DFT results

When a threefold-coordinated Si atom with one dangling bond and three O neighbours, near the interface between SiO2 and Si0.75Ge0.25(001) strained to the Si lattice (3.6 Å into the amorphous SiO2 from interface 2) is calculated with HSE06 (remark: one site in one model; shallow levels aren't counted), the stable charge across the gap of Si0.75Ge0.25 is 0.00 e.
We ran HISS on N on Si's site with added H near the interface of HfO2/SiO2 on Si0.75Ge0.25(001) strained to Si (2.7 Å into the Si0.75Ge0.25 from interface 1, the upper (001) face of Si0.75Ge0.25 against SiO2) (remark: one site in one model; shallow levels aren't counted) and found that its stable charge across the gap of Si0.75Ge0.25 is 0.00 e.